amorphous multicomponent oxide with In, Ga and Zn cations in a mole ratio of 1:2:1, O atom (bonded to 3 Ga at 1.88 to 1.90 Å), defect-free, quenched sample 4; r²SCAN (remark: such values missed their lab check; a learned potential made the glass); ¹⁷O quadrupolar coupling constant C_Q: 4.57 MHz; electric field gradient asymmetry parameter: 0.33
amorphous multicomponent oxide with In, Ga and Zn cations in a mole ratio of 1:3:2, O atom (bonded to 2 Ga and 1 Zn at 1.83 to 1.96 Å) (the higher in coupling of 2 such), defect-free, quenched sample 7; r²SCAN (remark: such values missed their lab check; a learned potential made the glass); ¹⁷O quadrupolar coupling constant C_Q: 5.12 MHz; electric field gradient asymmetry parameter: 0.63
amorphous multicomponent oxide with In, Ga and Zn cations in a mole ratio of 2:1:3, O atom (bonded to 2 In and 1 Zn; to 3 In and 1 Zn without the defect; 2.77 Å from the defect) at an O vacancy holding one H (charge +1; as H on metal; the missing O was bonded to 1 In, 2 Ga and 1 Zn; nearest metals Ga at 1.8 Å, Zn at 2.0 Å, Ga at 2.3 Å, In at 2.6 Å and In at 3.3 Å); r²SCAN (remark: such values missed their lab check; a learned potential made the glass); ¹⁷O quadrupolar coupling constant C_Q: 3.63 MHz; electric field gradient asymmetry parameter: 0.74
gallium zinc oxide (amorphous, 1 Ga per 1 Zn), O atom (bonded to 1 Ga and 3 Zn at 1.86 to 2.11 Å), defect-free, quenched sample 2; HSE06 on r2SCAN geometries (remark: such values missed their lab check; a learned potential made the glass); ¹⁷O quadrupolar coupling constant C_Q: 2.96 MHz